DFT results

1. Nb₂Mo₂MnBeAlSi (space group Fmmm, no. 69): r2SCAN formation enthalpy -0.32 eV per atom
2. Li₃V₄O₁₂ (space group P1̄, no. 2): r2SCAN+rVV10 formation enthalpy -2.42 eV per atom
3. InAlP₂ (space group Pmn2₁, no. 31): r2SCAN formation enthalpy -0.55 eV per atom
4. LiNbO3-type zinc metatitanate: r2SCAN formation enthalpy -2.63 eV per atom; vs experiment: ZnTiO3 (R-3): formation enthalpy = -309.1 kcal/mol (298 K)
5. BeHf8Te4 (space group I-42m): r2SCAN+rVV10 formation enthalpy -0.40 eV per atom
6. Ca₃SnSe₄ (space group Cmmm, no. 65): r2SCAN+rVV10 formation enthalpy -1.83 eV per atom
7. Fe₆Ga₂Al (space group C2/m, no. 12): r2SCAN formation enthalpy -0.12 eV per atom
8. Ba₃LaSb₂ (space group Immm, no. 71): r2SCAN+rVV10 formation enthalpy -1.05 eV per atom
9. KSc₂PaS₄ (space group R3̄m, no. 166): r2SCAN formation enthalpy -1.97 eV per atom
10. BeAl2Si2C4 (space group P63/mmc): HSE06 formation enthalpy -0.14 eV per atom
11. KZrAsSe (space group R3m, no. 160): r2SCAN formation enthalpy -1.32 eV per atom
12. BeSi₄O₉ (space group C2, no. 5): HSEsol formation enthalpy -2.97 eV per atom
13. HfNb₃Se₂ (space group P2₁/m, no. 11): r2SCAN+rVV10 formation enthalpy -0.73 eV per atom
14. Cd₅Sn₃Ge₂N₁₀ (space group Pna2₁, no. 33): r2SCAN formation enthalpy 0.03 eV per atom
15. Sc₂TaN₂ (space group P4/nmm, no. 129): r2SCAN formation enthalpy -1.64 eV per atom
16. 2H-carborundum: r2SCAN formation enthalpy -0.29 eV per atom; vs experiment: SiC (β, cubic, F-43m): formation enthalpy = -65.3 kJ/mol, or -0.338 eV/atom (298 K)
17. HgAl₂S₃ (space group P3̄m1, no. 164): r2SCAN formation enthalpy -1.00 eV per atom
18. Ra₂ZnTeO₆ (space group P3̄m1, no. 164): r2SCAN formation enthalpy -2.13 eV per atom
19. BaIr₅Al₅ (space group P4/nmm, no. 129): r2SCAN+rVV10 formation enthalpy -0.90 eV per atom
20. Mg₂AsCl (space group R3̄m, no. 166): HSE06+D3 formation enthalpy -1.13 eV per atom
21. ScPt2Sn (space group Fm-3m): r2SCAN formation enthalpy -0.93 eV per atom
22. Ca2Pt(OH)2S2 (space group C2/m): r2SCAN formation enthalpy -1.73 eV per atom
23. CaHgCdF₆ (space group P6̄, no. 174): r2SCAN+rVV10 formation enthalpy -2.82 eV per atom
24. Li₂PbW₃O₁₂ (space group P2/c, no. 13): r2SCAN+U formation enthalpy -2.08 eV per atom